Calculated properties

Crystal  Case  Functional  Remark  Result
m-ZrO2 (110) slab in vacuum (P21/c, 8 cation layers)  biaxially strained by -1.5%, no adsorbates  r2SCAN+rVV10  not checked against measurements  surface energy σ (mean of both faces, relative to the equally strained crystal) 1.8 J/m^2; relative energy (unstrained monoclinic P21/c bulk taken as zero) 538.7 meV per cation; E_bulk(parent crystal, same strain) − E_bulk(monoclinic P21/c, unstrained) 15.5 meV per cation; vacuum-level difference ΔE_vac between the two sides (absolute value) 0.00 eV
slab model of the tetragonal HfO2 (110) surface (P42/nmc, free-standing, 8 cation layers)  indexed with a = 3.6 Å, b = 3.6 Å, c = 5.2 Å, no adsorbates  HSE06 on r2SCAN+rVV10 geometries  not checked against measurements; it may have no barrier to the lower form; only metastable  surface energy σ (mean of both faces) 1.7 J/m^2; energy difference E − Em (m: bulk monoclinic P21/c phase) 502.6 meV per cation; vacuum-level difference ΔE_vac between the two sides (absolute value) 0.01 eV
a free-standing (111) film of 5 cation layers cut from polar orthorhombic (Pca21) Hf0.5Zr0.5O2  polar axis c, Hf and Zr in alternate planes, with 1 × (OH⁻ added on the positive face and H⁺ added on the negative face) per 45 Å² cell  r2SCAN+rVV10  not checked against measurements  surface energy σ (mean of both faces, relative to the crystal and free H2O at 0 K) 1.2 J/m^2; total energy referenced to the bulk monoclinic (P21/c) crystal and isolated H2O molecules at T = 0 K 385.6 meV per cation; E_rel of the parent crystal (reference: bulk monoclinic P21/c) 38.7 meV per cation; energy of reaction of the pristine film with H2O, per charge pair formed on its faces (negative if exothermic) -2.481 eV